Computed values

With LAK on r²SCAN geometries, we obtain for an In atom (neighbours O at 2.10, 2.19, 2.23, 2.27, 2.31, 2.49 and 2.62 Å; nearest metal Ga at 3.13 Å; 4.01 Å from the defect) at an O vacancy (charge +1; the missing O was bonded to 2 In and 1 Ga; nearest metals Ga at 2.0 Å, In at 2.1 Å, In at 2.2 Å, Ga at 3.7 Å and In at 3.7 Å) in amorphous indium-gallium oxide (1:1 In:Ga) (remark: not checked against measurements; a learned potential made the glass; the isotropic part lacks core polarization; this form is never the stable one in HSE06) an isotropic hyperfine constant A_iso of ¹¹⁵In of 71.0 MHz, a principal hyperfine parameter Aii of ¹¹⁵In (smallest in magnitude) of 70.0 MHz, an A_mid(¹¹⁵In) (hyperfine principal value of intermediate magnitude) of 71.0 MHz and a ¹¹⁵In hyperfine coupling tensor principal component (largest in magnitude) of 72.0 MHz.
With binary-encounter-Bethe (BEB) theory on Hartree-Fock orbitals with an ωB97M-V threshold, we obtain for gaseous TMDSO (name: 1,1,3,3-tetramethyldisiloxane) a σ_max (total electron-impact ionization) of 19.2 Å².
With optB88-vdW//rev-vdW-DF2, we obtain for NH3* -> NH2* + H* on RhSi(011) with the MnP structure, Si-terminated, in the b < a < c setting (remark: the same calculation in rev-vdW-DF2 missed its lab check) an activation energy (Ea) relative to the adsorbed reactant state of 0.85 eV and a transition-state energy relative to the gas-phase reactant of -0.28 eV.
Calculations on slip by 1/2[1-10] on the (111) plane in silicon (Si) in #227 (shuffle set, p = 10×10²⁰ cm⁻³) with r2SCAN (remark: not checked against measurements) yield a γ_usf with in-plane atomic positions held fixed and relaxation along the plane normal of 1759 mJ/m², a fractional slip displacement at the energy maximum, relaxed only along the plane normal of 0.5 and an ideal shear strength (atoms relaxed only normal to the slip plane) of 16.15 GPa.
With LDA, we obtain for a rutile cell of 8 TiO2 formula units with 1 Ti replaced with In and 1 H inserted interstitially (lowest in energy of the arrangements tried, relaxed to σij = 0, P1 space group, indexed on the ideal rutile cell with a ≤ b) (remark: the same calculation in PBEsol on the r2SCAN+rVV10 structure missed its lab check) an optical relative permittivity parallel to a of 6.63, an optical dielectric constant along the b axis of 6.66 and an optical-frequency dielectric constant for E ∥ c of 7.47.
Calculations on the etch step (*O)2Si(OH)2 + H2O(g) → (*O)Si(OH)3 + *OH (H2O breaking the Si-O back bond, with a neighbouring group of the surface as the proton's relay; once the site has reacted with 1 H2O) on amorphous SiO2 with 4.1 OH per nm² (at the Si that starts bonded to O at 1.62, O at 1.63, O at 1.63 and O at 1.64 Å, whose 1.64 Å bond breaks, 1.45 nm² cell) with r²SCAN+rVV10 (remark: one patch of a glass that a learned potential made; one site of one small amorphous model; the surface is metastable, as it has a lower form) yield a r(Si–O) (newly formed bond, product) of 1.62 Å, a length of the new O-H bond in the product (shorter of two) of 0.97 Å and a length of the new O-H bond in the product (longer of two) of 0.97 Å.
Calculations on the reaction Ru(acac)2* → Ru(acac)* + acac* on Ru/Si-terminated CsCl-type RuSi(110) (acac: acetylacetonate) with harmonic transition-state theory on optB88-vdW//rev-vdW-DF2 (remark: the same calculation in rev-vdW-DF2 missed its lab check on barriers; the surface itself rearranges; DFT didn't follow the whole path) yield a log10 of the rate constant of the forward reaction in s⁻¹ at 200 °C of 3.4, a log10 of the rate constant of the forward reaction in s⁻¹ at 300 °C of 5.0, a log10 of the rate constant of the forward reaction in s⁻¹ at 400 °C of 6.2 and a lg(k_rev/s⁻¹) at 300 °C, site-normalised, unit coverages of 7.1.
With binary-encounter-Bethe (BEB) theory on Hartree-Fock orbitals with an ωB97M-V threshold, we obtain for gaseous CoI2 (name: cobalt diiodide) (remark: not checked against measurements; Hartree-Fock's electronic state may differ from DFT's) an electron collisional ionisation rate coefficient in a Maxwellian plasma with kT_e = 2 eV of 6.3e-16 m³/s, an electron collisional ionisation rate coefficient in a Maxwellian plasma with kT_e = 3 eV of 4.8e-15 m³/s, an electron collisional ionisation rate coefficient in a Maxwellian plasma with kT_e = 5 eV of 2.7e-14 m³/s and an electron collisional ionisation rate coefficient in a Maxwellian plasma with kT_e = 10 eV of 1.2e-13 m³/s.
With ωB97M-V/SMD//B3LYP-D4, we obtain for the reaction in which HO2⁻ in water oxidizes the silicon–silicon bond of the Si model cluster SiH(SiH3)F-SiH3 (3 addl. explicit H2O, 1 M etchant, alt. path (not lowest found), stepwise oxidation) (remark: this method missed its lab check; rough, as a constrained structure stands in for a saddle) a Gibbs free energy barrier at 25 °C (largest rise from the reactants or any preceding minimum) of 48.2 kJ/mol.
With HSE06 on r²SCAN+rVV10 geometries, we obtain for m-phase HfO2 with P21/c symmetry (lattice-matched to the polar phase's (011) plane under -1% biaxial strain, in its own preferred orientation by energy) (remark: not checked against measurements) a calculated band gap of 6.0 eV.
With HSE06, we obtain for interstitial Cr in gallium nitride (GaN) (μi = μi(pure element) for every species) (remark: a lower state may be missing; a hybrid suits this metal reservoir poorly; not checked against measurements) a ΔHf (EF = E_VBM + Eg/2) of 4.38 eV, a lowest-formation-energy charge state at midgap of 2 e, a formation energy E_f of the defect with charge +3 for a Fermi level at the top of the valence band of -0.20 eV, a formation energy E_f of the defect with charge +2 for a Fermi level at the top of the valence band of 1.16 eV, a formation energy E_f of the defect with charge +1 for a Fermi level at the top of the valence band of 3.59 eV and a formation energy E_f of the defect with charge 0 for a Fermi level at the top of the valence band of 6.62 eV.
Calculations on the aqueous conversion of [Ti(C4H3O5)(OH)(H2O)2] (distorted octahedral, singlet, ligand bound by 1 alcohol O and 2 carboxyl O) to [Ti(C4H5O5)(OH)3] (octahedral, singlet, ligand bound by 1 alcohol OH and 2 carboxyl O, protonated at carboxyl O and coordinated alcohol O) (balanced by liquid water; ligand, in any protonation state: L-malate) with LC-ωPBE-D3(BJ)/SMD//B3LYP-D4 with no outer waters (remark: not checked against measurements) yield a ΔG°(25 °C) of 10.8 kJ/mol.
With r2SCAN, we obtain for polar o-HfO2 co-doped on the cation sublattice with In (3.12%) and Ta (3.12%) (zero stress, one Hf30InTaO64 special quasirandom structure (SQS)) (remark: not checked against measurements) a one third of the trace of the optical dielectric tensor of 4.73.
With binary-encounter-Bethe (BEB) theory on Hartree-Fock orbitals with an ωB97M-V threshold, we obtain for gaseous Mo(NtBu)(NMe2) (name: (tert-butylimido)(dimethylamido)molybdenum) (remark: not checked against measurements; Hartree-Fock's electronic state may differ from DFT's) a σ_max (total electron-impact ionization) of 25.2 Å² and an electron energy at the peak of the ionisation cross section of 75 eV.
Calculations on the reaction Hf(OtBu)4 → Hf(OtBu)3* + OtBu* (Hf(OtBu)4 = tetrakis(tert-butoxo)hafnium) at a full inhibitor layer of butanal (bound by butanal → C4H7O* + ½ H2; 4.0 per nm²), less one molecule per cell, on W(110) (clean surface) (surface cell area 1.48 nm²) with optB88-vdW//r²SCAN+rVV10 (remark: not checked against measurements) yield an E(adsorbed products) − E(separated reactants) of 0.00 eV.
With PBEsol, we obtain for Pca2₁ ZrO2 with 6.25% Ge on the cation sites ((111) layer strained biaxially by +2%, random alloy modelled by a single Zr30Ge2O64 SQS, no domain walls, long axis as 1 and polarization direction as 3, fluorite taken as the nonpolar reference) (remark: not checked against measurements) a C11 of 237 GPa, a C22 of 342 GPa, a C33 of 353 GPa, a C23 of 118 GPa, a C13 of 69 GPa and a C12 of 89 GPa.
With r2SCAN, we obtain for an Be atom dissolved interstitially in amorphous Si3N4 (charge state q = +2, lowest-energy site per supercell, averaged over supercells) (remark: this method missed its lab check; a learned potential made the glass; the guest binds to a flaw of the glass in some cells) a nearest-neighbour distance from Be of 1.62 Å.
With r2SCAN, we obtain for monoclinic (P21/c) HfO2 with Al on 12.5% of the cation sites and compensating vacancies on 3.12% of the O sites, with the dopants clustered on neighbouring sites (no external stress, supercell composition Hf28Al4O62) a mean static k value at fixed strain of 17.2, a lowest principal static dielectric constant at constant strain of 15.0, an intermediate principal value of the clamped static dielectric tensor of 16.9 and a maximum principal value of the clamped static dielectric tensor (constant strain) of 19.8.
With r²SCAN with semicore states, we obtain for an O atom (bonded to 2 Ga and 2 Zn at 1.84 to 2.27 Å) in amorphous In-Ga-Zn-O (In:Ga:Zn = 1:1:2) (pristine structure from quench run 3) (remark: such values missed their lab check; a learned potential made the glass) a ¹⁷O quadrupole coupling constant (C_Q) of 5.63 MHz.
With transition-state theory on rev-vdW-DF2//r²SCAN+rVV10, we obtain for the reaction SiHCl3(g) → SiHCl2* + Cl* (dissociative adsorption; SiHCl2 goes to the Si atom and Cl to the Ga atom) at the two atoms of one dimer (bare Si and bare Ga) on otherwise H-covered Si(001)-2×1 (2.36 nm² cell) (remark: r2SCAN+rVV10 missed its lab check on barriers) a base-10 logarithm of the per-site rate (s⁻¹, per free site) of barrier crossing from the gas at 1 Torr and 400 °C of 0.7, a base-10 logarithm of the per-site rate (s⁻¹, per free site) of barrier crossing from the gas at 1 Torr and 600 °C of 0.9, a base-10 logarithm of the per-site rate (s⁻¹, per free site) of barrier crossing from the gas at 1 Torr and 800 °C of 1.1, a base-10 logarithm of the per-site rate (s⁻¹, per free site) of barrier crossing from the gas at 1 Torr and 1000 °C of 1.2, a base-10 logarithm of the rate constant (s⁻¹) at 400 °C, with the adsorbed state as the initial state of 9.1 and a base-10 logarithm of the rate constant (s⁻¹) at 600 °C, with the adsorbed state as the initial state of 9.8.
Calculations on the gas-phase dissociation Zn(MeCp)⁻ (rearranged) → Zn + MeCp⁻ with ωB97M-V//ωB97X-D3(BJ) (remark: not checked against measurements) yield a dissociation energy (T = 0 K) of 0.73 eV.
With CCSD(T)//ωB97X-D3(BJ), we obtain for the gas-phase ion-pair formation e⁻ + Mo(NtBu)H → Mo(NtBu)⁺ + H⁻ + e⁻ (remark: not checked against measurements; some of this molecule's thresholds have a large triples correction) a thermochemical threshold at 0 K of 8.21 eV.
Calculations on the reaction [C6H5S]* + Hf(NMe2)4 → NMe2* + [C6H5S]Hf(NMe2)3 (Hf(NMe2)4 = tetrakis(dimethylamido)hafnium) at a full inhibitor layer of benzenethiol (bound by PhSH → C6H5S* + ½ H2; 5.4 per nm²) on Cu(111) (clean surface) (1.48 nm² supercell, gas pressure 10 Pa) with transition-state theory on optB88-vdW//r²SCAN+rVV10 (remark: not checked against measurements; a lower path may exist; an inhibitor lifts off the surface, over an unknown barrier; from a constrained structure, not a true saddle; with estimated vibrations) yield an Arrhenius parameter Ea for the rate constant from the adsorbed state at 250 °C of 10.92 eV, a common logarithm of the forward reaction rate coefficient (per second, from the adsorbed state) at 250 °C of -95.3 and a log10 of the probability of reaction per gas-surface collision at 250 °C of -106.9.
With ωB97M-V//ωB97X-D3(BJ), we obtain for the gas-phase dissociative electron attachment e⁻ + SeH(NEtMe) → Se(NEtMe)⁻ + H (remark: not checked against measurements) a thermochemical threshold at 0 K of 1.27 eV.
Calculations on the reaction MoCp2* + H* → Mo(Cp)* + CpH* on Mo(111) with optB88-vdW//rev-vdW-DF2 (remark: this method puts whole depositions too far uphill) yield a reaction energy E_rxn, non-interacting separate adsorbates of -0.07 eV.
Calculations on an O atom (bonded to 2 In and 2 Zn at 1.92 to 2.20 Å) in amorphous indium-zinc oxide (1:2 In:Zn) (pristine structure from quench run 2) with LAK on r²SCAN geometries (remark: such values missed their lab check; a learned potential made the glass) yield a ¹⁷O quadrupole coupling constant (C_Q) of -3.67 MHz.
With RPBE//rev-vdW-DF2, we obtain for the elementary step Al(C2H5)3I* + * → Al(C2H5)2I* + C2H5* on Al-terminated Al3Ta(110) (remark: this method puts whole depositions too far uphill) a reaction energy E_rxn, non-interacting separate adsorbates of -0.40 eV.
With optB88-vdW//rev-vdW-DF2, we obtain for the reaction Ir(CH2CHCH2)* + O* → Ir(CH2CHCH)* + OH* on the Ir(111) surface (remark: this method puts whole depositions too far uphill) a reaction energy E_rxn, non-interacting separate adsorbates of 0.58 eV.
Calculations on the reaction Ru(EtCp)2 → C14H17Ru* + H* (by C-H scission; Ru(EtCp)2 = bis(ethylcyclopentadienyl)ruthenium) at a full inhibitor layer of trichloro(propyl)silane (bound by Si(nPr)Cl3 → SiC3H7Cl* + 2 Cl*; 1.3 per nm²) on Ru(0001) (clean surface) (1.57 nm² supercell, gas pressure 10 Pa) with transition-state theory on r²SCAN+rVV10 (remark: not checked against measurements; from a constrained structure, not a true saddle; the inhibitors move aside, over an unknown barrier; with estimated vibrations) yield an Arrhenius parameter Ea for the rate constant from the adsorbed state at 250 °C of 0.81 eV, a log10 of the first-order pre-exponential factor for reaction of the adsorbed species in s⁻¹ at 250 °C of 13.1, a common logarithm of the forward reaction rate coefficient (per second, from the adsorbed state) at 250 °C of 5.3, a log10(k_rev/s⁻¹) at 250 °C of -1.7 and a log10 of the probability of reaction per gas-surface collision at 250 °C of 0.0.
Calculations on the dication [TiO(C2H4O2)(H2O)4]²⁺ in water (distorted octahedral, singlet, ligand bound by 1 carboxyl O, protonated at carboxyl O; ligand, in any protonation state: acetate) with B3LYP-D4/C-PCM with no outer waters yield a highest harmonic frequency of 3806 cm-1.
Calculations on Rh(CH3)(PF3)2* dissociation into Rh(PF3)2* and CH3* on Rh(111) with harmonic transition-state theory on optB88-vdW//rev-vdW-DF2 (remark: the same calculation in rev-vdW-DF2 missed its lab check on barriers; DFT didn't follow the whole path) yield a log10 of the rate constant of the forward reaction in s⁻¹ at 200 °C of 10.4, a log10 of the rate constant of the forward reaction in s⁻¹ at 300 °C of 10.8, a log10 of the rate constant of the forward reaction in s⁻¹ at 400 °C of 11.0 and a lg(k_rev/s⁻¹) at 300 °C, site-normalised, unit coverages of 10.8.
Calculations on the gas-phase DEA reaction BFCl2 + e⁻ → BCl2 + F⁻ with r²SCAN-D4//ωB97X-D3(BJ) (remark: not checked against measurements) yield a thermochemical threshold at 0 K of 3.63 eV.